Simulation summary

Calculations on Nd4Si2O7S3 in I41/amd with HSE (remark: 4f levels left out) yield a theoretical band gap of 3.61 eV. Calculations on chalcopyrite CdSiSb2 with HSE yield a theoretical band gap of 0.88 eV. With r²SCAN, we obtain for Nb3Cd in P4/nmm a density of 8.63 g/cm³, an energy above competing phases of 79 meV/atom, a cohesive energy of 5.01 eV/atom and a states at Fermi level of 0.82 per eV per atom. With r²SCAN, we obtain for LuCuO2 in P63/mmc a mean surface energy of the equilibrium shape of 1.11 J/m², a share of the equilibrium shape on its main form of face of 61 %, a flatness of the equilibrium shape of 1, an elongation of the equilibrium shape of 1.6, a sphericity of the equilibrium shape of 0.91 and a formation energy of a 5 nm particle of -2.442 eV per atom. With r2SCAN+rVV10, we obtain for KGaTe2 in Fdd2 a net moment of 0.00 μB per atom. With r²SCAN, we obtain for NaSrSb (20-21) in P-62m a surface energy of 0.61 J/m². Calculations on LiAg2VO4 in I-42m with r²SCAN yield a net moment of 0.00 μB per atom. Calculations on CsCuHfSe2S in Cmcm with r²SCAN yield a shear modulus of 26 GPa and a Young's modulus of 64 GPa. Calculations on Li2WO2(OH)4 in C2/m with r2SCAN+D4 yield a density of 4.55 g/cm³ and an energy above competing phases of 91 meV/atom. Calculations on Mn2AlC in P63/mmc with r²SCAN yield a volume of 11.3 Å³ per atom. With r²SCAN, we obtain for Cs2CaGeCl6 in Fm-3m an energy of formation of -2.04 eV per atom. Calculations on Hf2OsSi2 in C2/m with r²SCAN yield an energy of formation of -0.84 eV per atom. Calculations on copper indium selenide in Pna21 with r2SCAN+rVV10 yield a net moment of 0.00 μB per atom. Calculations on K27Li5Si32 in R3 with HSE yield an energy of formation of -0.09 eV per atom. With RPBE, we obtain for Cu6Ge in R-3m (remark: relaxed again to a volume 8% larger than its try's) an adsorption energy of H by RPBE of -0.10 eV. With r²SCAN, we obtain for Ti2Mo4CoAl (11-20) in R-3m a work function of 4.56 eV. Calculations on Ti2AgC in P21/m with r²SCAN yield a shear modulus of 52 GPa and a Young's modulus of 140 GPa. With r²SCAN, we obtain for Pd2Cu9Au2Zn3Sb2 in P4mm an energy of formation of -0.13 eV per atom. With HSE, we obtain for BiAsO3 in P21/c a theoretical least direct gap of 4.23 eV, a theoretical band gap with spin-orbit coupling of 3.59 eV, a density of 6.76 g/cm³ and an energy above competing phases of -34 meV/atom. With r²SCAN, we obtain for double perovskite tricalcium tungstate (10-1) (remark: perhaps lowered by a distortion) a surface energy of 1.23 J/m². With r²SCAN, we obtain for La4IrCu2Si3HI in P3m1 a mean surface energy of the equilibrium shape of 0.57 J/m², a share of the equilibrium shape on its main form of face of 61 %, a flatness of the equilibrium shape of 3.42, an elongation of the equilibrium shape of 1, a sphericity of the equilibrium shape of 0.72 and a formation energy of a 5 nm particle of -0.749 eV per atom. With r²SCAN, we obtain for Hf8N in Pnnm a shear modulus of 74 GPa and a Young's modulus of 185 GPa. Calculations on the (210) surface of La3CTe in Pm-3m with r2SCAN+rVV10 yield a work function of 2.61 eV. Calculations on Nb3Ir3Pt2 in P42/n with r²SCAN yield a shear modulus of 150 GPa and a Young's modulus of 384 GPa.